When gaseous TaO(OMe)2⁻ (singlet, anion of: dimethoxooxotantalum) is calculated with ωB97X-D3(BJ), the shortest central atom–ligand distance d(Ta–O) is 1.747 Å, the center-to-ligand d_max(Ta–O) is 1.943 Å, the minimum O-Ta-O angle is 116 degrees and the largest O–Ta–O bond angle is 129 degrees.
When the dissociation of adsorbed NH₃ into adsorbed NH₂ and H on NH-precovered Ru(0001) (9.8 NH per nm²) (in-plane cell area 1.02 nm²) is calculated with r²SCAN+rVV10//rev-vdW-DF2 (remark: the same calculation in rev-vdW-DF2 missed its lab check on clean surfaces' barriers; the layer rearranges into a higher form than its reference, and a lower one may exist), the activation barrier relative to the adsorbed reactant is 1.34 eV, the reverse activation energy relative to the separately adsorbed products is 1.00 eV, the transition-state energy referenced to the vapour-phase reactant is 0.63 eV and the ΔETS relative to the clean surface (gas-phase reference for both) is 0.69 eV.
We ran r²SCAN + dilute-defect thermodynamics on a lutetium vacancy defect in LuSi [Cmcm, orthorhombic] (remark: not checked against measurements) and found that its low-T effective defect formation energy, E_f^eff, for the on-stoichiometry crystal is 2.11 eV.
We ran rev-vdW-DF2 on the band of the symmetric Si-N stretch of NH bonded to two Si (one mode per cell) on amorphous Si2N2O with 1.7 NH2, 3.4 OH and 3.4 NH per nm² (1.2 nm² cell) (remark: not checked against measurements; one small patch, and a learned potential made the glass; less sure, as it couples to atoms that were held) and found that its integrated IR absorption intensity per cell, polarised along the surface normal is 9.2 km/mol.
We ran DFT (r2SCAN) on a copper-for-cobalt substitution in CoSi₂ [Fm-3m, cubic] (remark: not checked against measurements) and found that its Cu impurity formation energy, referenced to bulk Cu and bulk Co is 1.07 eV.
We ran hybrid DFT (HSE06) on interstitial F in a non-crystalline In-Ga-Zn mixed oxide (In:Ga:Zn = 2:1:2 by moles of metal) (site occupied as fluoride at defect charge -1, F shared by two In cations 2.13 and 2.32 Å away, electron chemical potential at the CBM, ½F₂ reference state) (remark: a learned potential made the glass; not checked against measurements; one site in one model) and found that its E^f (q = -1) is -2.97 eV.
When interstitial H near the Si₀.₅Ge₀.₅/Si(001) heterointerface, Si₀.₅Ge₀.₅ coherent with the Si substrate (7.4 Å into Si₀.₅Ge₀.₅ from interface 1, bonded to 1 Ge + 1 Si at charge +1 and to 1 Si at charge -1) is calculated with hybrid DFT (HSE06) (remark: one site in one model), the M_tot (spin) for charge state +1 is 0.00 Bohr magnetons, the shortest bond length of the H atom, to Si, charge state +1 is 1.571 Å and the IAO partial charge on H (charge state +1) is -0.10 e.
When interstitial Mo in OH-containing a-SiO₂ at one OH group per six Si (charge state +3, averaged over the lowest-energy site in each cell) is calculated with DFT (r2SCAN) (remark: this method missed its lab check; the glass is a bond-switching model), the first-neighbour distance of the Mo atom is 2.09 Å.
We ran rev-vdW-DF2 on MeCHO adsorbed on bare RuO2(110) (intact molecule, surface coverage 0.85 nm^-2) (remark: the same calculation in r2SCAN+rVV10 missed its lab check) and found that its adsorption energy, defined as E(adsorbate/surface) − E(surface) − E(free adsorbate) is -1.55 eV.
When the reaction O-H* + HfCp(OMe)3 → O-Hf(C5H5)(OMe)2* + MeOH (HfCp(OMe)3 = (cyclopentadienyl)trimethoxohafnium) on methylated amorphous SiO2 (a model of SiOCH), with 2.8 Si-CH3 and 1.4 OH per nm² (1.45 nm² cell, gas at 10 Pa) is calculated with transition-state theory on rev-vdW-DF2//r²SCAN+rVV10 (remark: this method missed its lab check on sticking probabilities; one patch of a glass that a learned potential made; the slab may have a lower form), the log₁₀ of the net reaction rate per surface site (s⁻¹) at 150 °C, side reactions ignored is 3.4, the log₁₀ of the net reaction rate per surface site (s⁻¹) at 250 °C, side reactions ignored is 1.9, the log₁₀ of the net reaction rate per surface site (s⁻¹) at 350 °C, side reactions ignored is 0.9 and the log₁₀ of the net reaction rate per surface site (s⁻¹) at 450 °C, side reactions ignored is 0.1.
We ran RPBE on rescaled r²SCAN geometries on a freestanding 0.41-nm-thick (111)-oriented thin film of Cu [Fm-3m, cubic] (2 monolayers) (remark: this method missed its lab check on elements' work functions) and found that its Φ is 4.56 eV.
We ran PBE0-D3(BJ)//ωB97X-D3(BJ) on the gas-phase dissociative ionization e⁻ + MoO(NMe2) → Mo(NMe2) + O⁺ + 2 e⁻ (remark: not checked against measurements) and found that its thermochemical onset at 0 K is 20.28 eV.
We ran DFT (r2SCAN) on an In atom (with a share of the trapped electrons; neighbours O at 2.18, 2.19, 2.22, 2.25 and 2.32 Å; nearest metal In at 2.86 Å; 4.14 Å from the defect) at interstitial H (charge -1; as a hydroxyl; nearest metals Ga at 2.3 Å, In at 2.4 Å, In at 2.4 Å, Zn at 2.5 Å and Ga at 2.5 Å) in a-In–Ga–Zn–O with cation ratio In:Ga:Zn = 2:2:1 (remark: a learned potential made the glass; it may ionize in a larger cell; metals trap two of the electrons, and in HSE06 such forms are almost never as stable as charge +1) and found that its gain ΔNs in sphere-integrated s-state occupation, referenced to the same atom in the defect-free system is 0.09.
We ran RPBE//rev-vdW-DF2 on H atom transfer from adsorbed AlH₂(CH₃) to the Al-terminated Al₃Ta(110) surface, leaving AlH(CH₃)* (remark: the top lies below the separated reactants or products) and found that its activation barrier relative to the adsorbed reactant is 0.64 eV and its transition-state energy referenced to the vapour-phase reactant is -1.06 eV.
When rutile TiO2 with 2 Sc for Ti and 1 O vacancy in 8 formula units (lowest arrangement found, (101) film clamped to the lattice of IrO2, space group P1, the ideal rutile cell's axes, single domain at 0 K and fixed strain) is calculated with DFT (PBEsol) (remark: the same calculation in r2SCAN+rVV10 missed its lab check; r2SCAN+rVV10 missed a lab check of how strain shifts anatase's soft mode; undoped rutile TiO2 comes out much too soft), the out-of-plane polarization change ΔP⊥ under a field of 1 MV/cm applied in the softer sense is 3.90 μC/cm2 and the electrostatic energy density stored at 1 MV/cm in the dielectrically softer direction along the film normal is 1.95 J/cm³.
When AlN(10-10), starting from the clean surface, with 3.2 N per nm² each exchanged for 3 Cl (surface area of 0.93 nm² per cell) is calculated with r²SCAN+rVV10, the Q_Bader (mean, before modification) of surface Al that ends up bonded to 2 added Cl is 2.45 e, the final-state mean Bader charge of surface aluminum bonded to 2 added Cl is 2.49 e, the mean d(Al–N) of intact back bonds, pre-modification, surface Al receiving 2 added Cl is 1.843 Å and the average backbond length to N after the modification for surface Al bound to 2 of the added Cl (intact backbonds only) is 1.943 Å.
We ran ωB97M-V/SMD//B3LYP-D4 on H₃PO₄-mediated Si–N bond cleavage in the Si(NH₂)₂F-NHSiH₃ cluster model of SiN_x in water (1 further explicit water, etchant at 1 mol/L, associative path) (remark: this method missed its lab check) and found that its Gibbs free energy of the third intermediate (adduct) relative to the separated reactants at 25 °C is -64.0 kJ mol⁻¹, its Gibbs free energy of the fourth intermediate (adduct) relative to the separated reactants at 25 °C is -74.8 kJ mol⁻¹, its G(fifth intermediate, adduct) − G(separated reactants) at 25 °C is -95.6 kJ mol⁻¹, its relative free energy of TS6 (Si-N scission, 25 °C, isolated reactants = 0) is -70.3 kJ mol⁻¹ and its ΔG(separated reactants → product complex) at 25 °C is -94.1 kJ mol⁻¹.
We ran DFT (r2SCAN) on an O atom (bonded to 1 Ga and 2 Zn; to 1 In, 1 Ga and 2 Zn without the defect; 3.74 Å from the defect) at interstitial H (charge -1; as a hydroxyl; nearest metals Ga at 2.4 Å, Zn at 2.6 Å, In at 2.7 Å, In at 2.7 Å and Zn at 3.0 Å) in a-In–Ga–Zn–O with cation ratio In:Ga:Zn = 1:3:6 (remark: such values missed their lab check; a learned potential made the glass; metals trap two of the electrons, and in HSE06 such forms are almost never as stable as charge +1) and found that its NQCC C_Q for ¹⁷O is 5.21 MHz and its quadrupole asymmetry parameter η is 0.60.
We ran LC-ωPBE-D3(BJ)/SMD//B3LYP-D4 with no outer waters and a literature proton hydration energy on the aqueous half-reaction [CeF2(H2O)6]²⁺ + e⁻ ⇌ [CeF2(H2O)6]⁺ (remark: the same calculation in ωB97M-V/SMD missed its lab check; the method's mean absolute error on like measurements is 0.44 V) and found that its standard reduction potential on the SHE scale is 1.88 V.
When polar orthorhombic (Pca21) Hf0.5Zr0.5O2 with Si on 6.25% of the cation sites (stress-free, one quasi-random Hf15Zr15Si2O64 cell) is calculated with r²SCAN+rVV10, the V/N_cation is 33.52 Å^3 and the avg. polar displacement of anions vs. ideal fluorite lattice sites is 0.218 Å.
We ran DFT (r2SCAN) on L12 ZrIr3 [Pm-3m] (remark: not checked against measurements) and found that its EPC constant λ is 0.320, its λtr is 0.323 and its Allen-Dynes logarithmic average phonon frequency is 16.9 meV.
We ran ωB97M-V//ωB97X-D3(BJ) on the electron-induced dipolar dissociation of gaseous TeO₃ into O⁻ and TeO₂⁺ (remark: not checked against measurements; unsure, as CCSD(T) disagrees) and found that its thermochemical onset at 0 K is 10.93 eV.
We ran LAK on r²SCAN geometries on a Ga atom (bonded to 5 O; 3.57 Å from the defect) at interstitial H (charge +1; as a hydroxyl; nearest metals In at 2.5 Å, Zn at 2.6 Å, In at 2.6 Å, Zn at 2.7 Å and Ga at 2.9 Å) in amorphous InGaZnO4 of low density (5.53 g/cm³) (remark: such values missed their lab check; a learned potential made the glass; includes a lasting rearrangement of the glass) and found that its ⁷¹Ga quadrupole coupling C_Q (eQV_zz/h) is 8.6 MHz.
We ran harmonic transition-state theory on RPBE//rev-vdW-DF2 on Al(C₂H₅)Br₂ dissociation into AlBr₂ and C₂H₅ on the Al-terminated (110) surface of γ-TiAl and found that its lg(k_fwd/s⁻¹) at 200 °C is 8.8, its lg(k_fwd/s⁻¹) at 300 °C is 9.4, its lg(k_fwd/s⁻¹) at 400 °C is 9.8, its 300 °C reverse rate constant per site at unit coverages, log10(k/s⁻¹) is 9.8 and its log10 of the reactive sticking coefficient at 300 °C is -0.8.
When the gas-phase dissociative electron attachment e⁻ + Ta(tBu)F4 → TaF4 + tBu⁻ is calculated with B2GP-PLYP-D3(BJ)//ωB97X-D3(BJ) (remark: not checked against measurements), the thermochemical onset at 0 K is 2.89 eV.
We ran DFT (r2SCAN) on F at a vacancy trap site in W [Im-3m, cubic] (fluorine with 5 W in its first coordination shell) (remark: not checked against measurements) and found that its ZPE-uncorrected E_bind(F_i–vacancy) with attraction taken as positive is 4.21 eV and its interstitial F–vacancy binding energy including zero-point energy (positive = attractive) is 4.26 eV.
When the reaction chain-C6* → CCCC* + C2* on Si-terminated tetragonal WSi2(112) (chain-C6: a chain of bare carbon atoms) is calculated with optB88-vdW//rev-vdW-DF2 (remark: not checked against measurements), the ΔE_rxn (species adsorbed separately) is 1.29 eV.
When an O atom (neighbours In at 2.08 Å (which has 5 O), In at 2.20 Å (5 O), In at 2.27 Å (6 O)) in a-In–Ga–Zn–O with cation ratio In:Ga:Zn = 10:1:1 (quenched structure 1, no defects, broadening of 1 eV, energy axis shifted so the ZnO peak matches experiment) is calculated with r²SCAN with half a core hole (remark: not checked against measurements; a learned potential made the glass), the O K-edge σ_abs at peak 1 of 4 is 1.24 Mb, the cross section at the 2nd of 4 maxima in the O K-edge NEXAFS is 0.83 Mb, the O K-edge XAS peak height (absolute cross section, 3rd of 4 peaks) is 0.49 Mb and the absolute height of the 4th of 4 oxygen K-edge XAS peaks is 0.42 Mb.
When rutile-phase TiO₂ containing 1 Ca in place of Ti and 1 vacant O site per 8 formula units (Cm symmetry, lowest in energy of the configurations tested, zero-stress cell, axes as in ideal rutile (a ≤ b), single domain at constant strain and 0 K) is calculated with DFT (PBEsol) (remark: the same calculation in r2SCAN+rVV10 missed its lab check; undoped rutile TiO2 comes out much too soft), the static relative permittivity εr (lowest principal value) is 13.5, the second-largest eigenvalue of the total (electronic + ionic) dielectric tensor is 30.9 and the max. principal static k-value is 47.4.
When dissociation of adsorbed N₂H₄ into 2 adsorbed NH₂ on Mo(111) is calculated with rev-vdW-DF2 (remark: not checked against measurements), the ΔE_rxn (species adsorbed separately) is -2.86 eV.
We ran rev-vdW-DF2 on Rh(CH₃CH(CH₂)CH₃)Cl₂ on Al/Rh-terminated RhAl(110) (remark: this method missed its lab check) and found that its ΔE_form (ref. Rh(s), CH₄(g), HCl(g), H₂(g)) is 0.81 eV.
We ran r²SCAN+rVV10//rev-vdW-DF2 on decomposition of adsorbed Ti(NH)F₂ to adsorbed TiF₂ and adsorbed NH on N/Ti-terminated TiN(100) (remark: this method puts whole depositions too far uphill) and found that its ΔE_rxn (species adsorbed separately) is 1.68 eV.